DFT results

Σ = 3 (111) boundary in iridium with one Si_Ir per 2× cell at the site of large free volume by r2SCAN (our DFT code, on a learned potential's structure) -> RA product 0.8118 fΩ m²
O adsorbed on monolayer Mo on Ag/Ir(111) by PET-MAD (a learned potential) -> Ead of O at 1/4 ML coverage -5.38 eV, differential adsorption energy of oxygen on going from 1/4 to 1/2 monolayer -5.07 eV, differential O adsorption energy from 1/2 to 1 ML -4.74 eV, perpendicular O vibrational frequency at 1/4 ML 504 cm⁻¹
H₃Si–NH₂ bond insertion by CF(OH) by ωB97M-V (Psi4) -> precursor complex binding energy -60.57 kJ/mol, insertion barrier relative to separated reactants 51.03 kJ/mol, ΔE of reaction -120.41 kJ/mol
N hopping along O-Si⁴⁺-O at a Si(110)/SiO2 interface, model C (around 28: Si-O-Si 142° and 130°) at +2.4% strain by PET-MAD (a learned potential) -> ΔEf referenced to the same atom in the Si crystal 3.42 eV, ΔE of the hop -0.417 eV
S hopping along Si²⁺-O-Si⁴⁺ at a Si(001)/SiO2 interface, model A (across 15: Si-O-Si 142°) by HSE06 hybrid DFT -> ΔEf referenced to the same atom in the Si crystal 1.13 eV, ΔE of the hop 0.404 eV, diffusion barrier 0.864 eV
Sb_Si at the a-Mo₀.₃₃Si₀.₆₇/Si contact (sample 1, plane 2, site 3, neighbours: 1 Mo, 4 Si) by a tunnelling model on HSE06 with spin–orbit coupling -> log10 of the specific contact resistance in Ω cm² -8.56
Sb_Ge at the a-Ti₀.₅₀(Si,Ge)0.50/Si₀.₅Ge₀.₅ contact (plane 3, site 3, 2 Ge + 2 Si neighbours, sample 9) by r2SCAN (VASP, relaxed, spin orbit: False) -> E_seg (bulk → site) -0.341 eV, ΦBn shift -0.355 eV, dopant-induced volume change 12.5 Å³
P for Si in plane 2 (site 3, with 1 Ti, 2 Ge and 2 Si as neighbours) at a contact of amorphous Ti0.62(Si,Ge)0.38 on Si0.5Ge0.5, sample 2 by PET-MAD (a learned potential, unrelaxed) -> E_seg (bulk → site) -0.0495 eV
sulfur dopant replacing germanium at site 7 of plane 1, next to 3 Ti, 1 Ge and 2 Si atoms, in an amorphous Ti₀.₅₀(Si,Ge)0.50 contact to Si₀.₅Ge₀.₅ (wide sample 2) by r2SCAN meta-GGA -> dopant-induced volume change 4.76 Å³, energy left over after taking out the dopant atom 0.0010 eV, residual volume change after dopant removal (absolute value) 0.11 Å³
Ga for Ge in plane 3 (site 5, with 2 Ge and 2 Si as neighbours) at a contact of amorphous Ti0.50(Si,Ge)0.50 on Si0.5Ge0.5, wide sample 7 by PET-MAD (a learned potential, unrelaxed) -> E_seg (bulk → site) 0.0513 eV
Cu Σ11(113) GB + S_Cu (loose site, 2× cell) by LDA (Quantum ESPRESSO, on a learned potential's structure) -> segregation energy per point defect -0.141 eV, grain boundary energy per unit area 0.264 J/m²
Σ13(134) boundary of Cu with C segregated to both interstitial position 1 and the compact substitutional site by PET-MAD (a learned potential, grain ang: 16, relaxed ang: 12) -> segregation energy per point defect -1.09 eV, grain boundary energy per unit area -0.159 J/m², GB expansion eGB 0.522 angstrom
F hopping along O-Si⁴⁺-O in amorphous SiO2, model E (around 31: Si-O-Si 120° and 120°) with charge -1 by r2SCAN (VASP, on a learned potential's structure) -> ΔEf referenced to the atom in the Si crystal and the host at the same charge q -3.89 eV, ΔE of the hop -0.259 eV
B for Si in plane 5 (site 1, with 1 Ge and 3 Si as neighbours) at a contact of amorphous Ti0.33(Si,Ge)0.67 on Si0.5Ge0.5, sample 4 by r2SCAN meta-GGA -> dopant-induced volume change -11.4 Å³, energy left over after taking out the dopant atom 0.0011 eV, residual volume change after dopant removal (absolute value) 0.18 Å³
a (11-23) grain boundary in Ru with O in hole 1 by r2SCAN meta-GGA -> segregation energy per point defect -1.87 eV, grain boundary energy per unit area 0.784 J/m², GB expansion eGB 0.446 angstrom, RA product 0.663 fΩ m²
reaction of the F₂Si moiety of H-capped cyclo-Si₂O₂ with HF by OrbMol (a learned potential, on PBE0 structures) -> activation energy 0.511 eV, ΔE_rxn -1.677 eV
O adsorbed on monolayer Al on Cd(0001) by PET-MAD (a learned potential) -> Ead of O at 1/4 ML coverage -5.37 eV, differential adsorption energy of oxygen on going from 1/4 to 1/2 monolayer -5.87 eV, differential O adsorption energy from 1/2 to 1 ML -6.29 eV, perpendicular O vibrational frequency at 1/4 ML 346 cm⁻¹
a Σ9(114) grain boundary in Mo with C in hole 1 and O for its roomy atom by r2SCAN meta-GGA -> segregation energy per point defect -1.06 eV, grain boundary energy per unit area 0.506 J/m², GB expansion eGB 1.29 angstrom, RA product 1.356 fΩ m²
Σ9(221) cobalt bicrystal with carbon impurities occupying interstitial voids 1 and 3 of the boundary by PET-OMATPES (a learned potential) -> segregation energy per point defect -0.456 eV, grain boundary energy per unit area 0.547 J/m², GB expansion eGB 0.485 angstrom
In-doped a-Ti₀.₅₀(Si,Ge)0.50/Si₀.₅Ge₀.₅ contact sample 9 (dopant on Si site 2, plane 3, coordination: 2 Ge + 2 Si) by r2SCAN (VASP, relaxed, spin orbit: False) -> E_seg (bulk → site) -0.673 eV, ΦBn shift 0.502 eV, dopant-induced volume change 2.40 Å³
S_Si at the a-Ti₀.₅₀Si₀.₅₀/Si contact (sample 6, plane 1, site 2, neighbours: 2 Ti, 3 Si) by a tunnelling model on r2SCAN (VASP, relaxed) -> log10 of the specific contact resistance in Ω cm² -9.34
the insertion of SiH(SiH3) into H3C-SiH3 by CCSD(T) at the basis limit -> insertion barrier relative to separated reactants 38.93 kJ/mol, ΔE of reaction -223.09 kJ/mol, attacker singlet/triplet gap 64.17 kJ/mol
oxygen on a monolayer of Ti on Tc(0001) by PET-MAD (a learned potential) -> Ead of O at 1/4 ML coverage -6.46 eV, differential adsorption energy of oxygen on going from 1/4 to 1/2 monolayer -6.47 eV, differential O adsorption energy from 1/2 to 1 ML -5.78 eV, perpendicular O vibrational frequency at 1/4 ML 522 cm⁻¹
Ru(101̄1) GB with S_i at site 2 by PET-MAD (a learned potential) -> segregation energy per point defect -0.511 eV, grain boundary energy per unit area -0.223 J/m², GB expansion eGB 1.11 angstrom